{"formula": "Ga2Al3O8", "sg": "C2/m", "xc": "DFT-PBEsol", "volume [Å³ per atom]": 9.8}